Computed values

orthorhombic Cs$_2$Zn$_3$F$_8$ (Cmmm); DFT (r2SCAN); bulk modulus: 79 GPa
NiAs-type nickel bismuthide; DFT (PBEsol); bulk modulus: 107 GPa
cubic MnCo (Pm$\bar{3}$m); r2SCAN+rVV10; bulk modulus: 214 GPa
monoclinic ZrNbO$_4$ (C2/m); r2SCAN+rVV10; bulk modulus: 184 GPa
triclinic Cu$_2$Nb$_2$O$_7$ (P$\bar{1}$); r2SCAN+U; bulk modulus: 75 GPa
Lu3Au3Sb4 (I-43d); DFT (r2SCAN); bulk modulus: 90 GPa
monoclinic K$_3$GdI$_6$ (P2$_1$/c); r2SCAN+rVV10; bulk modulus: 13 GPa
orthorhombic Sc$_5$Ge$_4$ (Cmce); DFT (r2SCAN); bulk modulus: 88 GPa